At the r2SCAN meta-GGA level, Ag9Cu3Sn4 (space group Pm) shows a minimum first-shell coordination distance d_min of Ag of 2.748 Å and a distance from silver to the furthest atom in its first coordination sphere of 3.185 Å.

According to r2SCAN meta-GGA, Co2Ag3Al2 (space group C2/m) has a minimum first-shell coordination distance d_min of Ag of 2.635 Å and a distance from silver to the furthest atom in its first coordination sphere of 3.024 Å.

According to r2SCAN meta-GGA, Co2AgNi5 (space group P2) has a minimum first-shell coordination distance d_min of Ag of 2.547 Å and a distance from silver to the furthest atom in its first coordination sphere of 2.583 Å.

At the r2SCAN meta-GGA level, Ag3InGa2Se6 (space group C2/m) shows a minimum first-shell coordination distance d_min of Ag of 2.786 Å and a distance from silver to the furthest atom in its first coordination sphere of 2.922 Å.

According to r2SCAN meta-GGA, BaAg2GeSe3S (space group Cm) has a minimum first-shell coordination distance d_min of Ag of 2.605 Å and a distance from silver to the furthest atom in its first coordination sphere of 2.742 Å.

According to r2SCAN meta-GGA, Ba2AgAuIn (space group Imm2) (remark: doubtful) has a minimum first-shell coordination distance d_min of Ag of 2.931 Å.

According to r2SCAN meta-GGA, Ag3Cu5 (space group P2/m) has a minimum first-shell coordination distance d_min of Ag of 2.611 Å and a distance from silver to the furthest atom in its first coordination sphere of 2.780 Å.

At the r2SCAN meta-GGA level, Y2CuAgSe4 (space group Pm) shows a minimum first-shell coordination distance d_min of Ag of 2.572 Å and a distance from silver to the furthest atom in its first coordination sphere of 2.667 Å.

According to HSE06 hybrid DFT, Ag5Se2Cl (space group C2/m) has a minimum first-shell coordination distance d_min of Ag of 2.553 Å and a distance from silver to the furthest atom in its first coordination sphere of 3.543 Å.

According to r2SCAN meta-GGA, Ag3Al5 (space group Cm) has a minimum first-shell coordination distance d_min of Ag of 2.719 Å and a distance from silver to the furthest atom in its first coordination sphere of 2.928 Å.

According to HSE06 hybrid DFT, Ag2CO3 (space group P21/m) has a minimum first-shell coordination distance d_min of Ag of 2.201 Å and a distance from silver to the furthest atom in its first coordination sphere of 2.461 Å.

At the r2SCAN meta-GGA level, AgCNS (space group C2/c) shows a minimum first-shell coordination distance d_min of Ag of 2.122 Å and a distance from silver to the furthest atom in its first coordination sphere of 2.122 Å.